Simulation summary

Ga$_3$Al$_3$N$_4$As$_2$ (space group P3m1) by MACE-MPA-0 (machine-learned potential) -> single-crystal elastic constant C44 45.51 GPa, ν$_{VRH}$ 0.313, longitudinal wave speed c$_L$ in a polycrystal 6.132 km s⁻¹, speed of sound (shear waves, polycrystal) 3.196 km s⁻¹, Debye temperature Θ$_D$ from the average sound velocity 439.4 K
Co$_7$Pt (space group P-6m2) by r²SCAN -> ΔH$_f$ -0.04 eV/atom